{"formula": "ordered Ba0.5Sr0.5SnN2", "sg": "I-4, no. 82", "case": "+0.5% uniaxial strain along [110]", "xc": "PBEsol", "remark": "doubtful", "static dielectric constant": 17}
{"formula": "ordered LiTe0.5S1.5", "sg": "Cc, no. 9", "xc": "PBEsol", "static dielectric constant": 26}
{"formula": "GaAlSTeSe", "sg": "P1, no. 1", "xc": "PBEsol", "static dielectric constant": 11}
{"formula": "Rb4HICl2", "sg": "Cmmm, no. 65", "xc": "PBEsol", "static dielectric constant": 6}
{"formula": "ordered LiSr0.5Ca0.5As", "sg": "P-3m1, no. 164", "xc": "PBEsol", "remark": "doubtful", "static dielectric constant": 28}
{"formula": "Sr2SeH2", "sg": "I4/mmm", "case": "+6.75% shear strain between [110] and [001]", "xc": "r2SCAN+D3(BJ)", "static dielectric constant": 12}
{"formula": "Zn3Se2Te", "sg": "Pmm2, no. 25", "xc": "PBEsol", "remark": "doubtful", "static dielectric constant": 11}
{"formula": "SrGeCl6", "sg": "Fm-3m, no. 225", "xc": "r2SCAN", "static dielectric constant": 8}